DFT results

B3LYP-D4/C-PCM predicts that the reaction of the H₂PO₄⁻ anion with Ga(OH)₂(H₂O)–OGa(OH)₂(H₂O) (model compound for Ga₂O₃) that cleaves the Ga–O linkage in water (plus 3 explicit H2O, etchant conc. 1 M, route beginning with attachment of the incoming group to the metal) (remark: this method missed its lab check; the metal has fewer neighbors than in many solids, so may react far more easily than its film; the metal may hold too few waters; ωB97M-V's barriers on metals are below measured ones; forms with a further bridge, which can be much lower, were left out) has a rise in G at 25 °C evaluated between the same two points as the ωB97M-V barrier of 26.7 kJ/mol.